Calculations on ScAlN2 in R-3m with DFT (PBEsol) yield a bulk modulus of 233 GPa.
Calculations on Ba1 Br2 in Fm-3m (lattice fixed to that of BaCl2) with DFT (PBE) yield a bulk modulus of 47 GPa. In the lab, unstrained Ba1 Br2 (Pnma) shows a bulk modulus of 38.6 GPa.
Calculations on La2 Ni1 Se6 Zn1 in R-3 with PET-OMAD-S (machine-learned potential) yield a bulk modulus of 67 GPa.
With PET-MAD-S 1.6+D3(BJ) (machine-learned potential), we obtain for Al4 S1 Se3 in P-6m2 a bulk modulus of 32 GPa.
With DFT-LDA, we obtain for Nb in Im-3m a bulk modulus of 190 GPa. In the lab, Nb (Im-3m) shows a bulk modulus of 170 GPa (polycrystal, 293 K).
Calculations on Co4 Ru1 Si10 in I4/mmm with PET-OMat-S (machine-learned potential) yield a bulk modulus of 164 GPa.
Calculations on Al1 Ga1 In2 O6 in R3 with DFT (PBEsol) yield a bulk modulus of 195 GPa.
With SevenNet-0 (machine-learned potential), we obtain for O6 Si2 Sr1 Zn1 in C2/c a bulk modulus of 97 GPa.
With SevenNet-l3i5 (machine-learned potential), we obtain for P4 Zn1 in P2_1/c (lattice fixed to that of CdP4) a bulk modulus of 24 GPa.
Calculations on Mn1 V3 in Cmmm with PET-OMat-S (machine-learned potential) yield a bulk modulus of 192 GPa.
Calculations on Laves phase CsBi2 in Fd-3m (on the lattice of RbBi2) with r2SCAN meta-GGA yield a bulk modulus of 36 GPa.
With DFT (PBEsol), we obtain for ZnS2 in Pa-3 a bulk modulus of 88 GPa.
With MACE-MPA-0 (machine-learned potential), we obtain for Hf2 Nb1 O8 W1 in Immm a bulk modulus of 182 GPa.
With SevenNet-l3i5 (machine-learned potential), we obtain for Ge1 O4 V1 in Cmmm a bulk modulus of 238 GPa.
Calculations on As3 In8 P5 in Pm with SevenNet-0+D3(BJ) (machine-learned potential) yield a bulk modulus of 59 GPa.
Calculations on diamond-cubic Ge in Fd-3m with DFT (PBEsol) yield a bulk modulus of 67 GPa. Experiment gives it a bulk modulus of 77.8 GPa (diamond, single crystal, from stiffness constants).